DFT results

rhombohedral ordered In0.5Ga0.5P0.5As0.5(11-20) surface in R3m, 6.2 Å slab by DFT-PBE -> surface energy 0.59 J/m2
monoclinic FeTi2S4(001) surface in C2/m, 15.0 Å slab by DFT-PBEsol (remark: doubtful: it includes the strain energy of another functional's geometry) -> surface energy 1.76 J/m2
alpha-Ga2O3(0001) surface, 9.1 Å slab by DFT-r2SCAN (remark: doubtful: it includes the strain energy of another functional's geometry) -> surface energy 1.36 J/m2
matlockite (PbFCl) in P4/nmm, (100) surface, 6.1 Å film by PBE+SOC -> surface energy 0.27 J/m2
orthorhombic TaMo2(110) surface in Fmmm, 5.3 Å slab by DFT-PBE -> surface energy 2.96 J/m2
orthorhombic CoPdAs(100) surface in Pnma, 13.0 Å slab by PET-OMat-S (machine-learned potential) -> surface energy 1.27 J/m2
B2 YCu(110) surface, 14.7 Å slab by WC (remark: doubtful: it includes the strain energy of another functional's geometry) -> surface energy 1.20 J/m2
VO2(R), (100)-oriented surface, 4.6 Å slab by DFT-PBE -> surface energy 0.59 J/m2
tetragonal YVO4(110) surface in I41/amd, 7.5 Å slab by PET-OMAD-S (machine-learned potential) -> surface energy 0.82 J/m2
zinc-blende ZnSe(110) surface in F-43m, 11.8 Å slab by DFT-PBE (remark: doubtful: it includes the strain energy of another functional's geometry) -> surface energy 0.29 J/m2 [expt.: surface energy 0.6 J/m² ((110) face, fracture energy, fracture experiments)]
monoclinic GaNbSi2(001) surface in P21, 15.0 Å slab by DFT-PBEsol -> surface energy 0.94 J/m2
orthorhombic ordered WGe0.5Si1.5(010) surface in Amm2, 6.9 Å slab by DFT-PBE -> surface energy 2.06 J/m2
tetragonal RbNaHI(110) surface in P4mm, 9.2 Å slab by PBE+D3(BJ) (remark: doubtful: it includes the strain energy of another functional's geometry) -> surface energy 0.17 J/m2
beta-Sn(001) surface in I41/amd, 6.5 Å slab by DFT-PBE -> surface energy 0.32 J/m2 [expt.: Sn (I41/amd): mean surface energy 0.685 J/m² (at the melting point)]
α-NiS(10-10) surface, 9.0 Å slab by DFT-PBE -> surface energy 0.44 J/m2
rock-salt AlN(001) surface, 10.1 Å slab by DFT-PBE (remark: doubtful: it includes the strain energy of another functional's geometry) -> surface energy 1.25 J/m2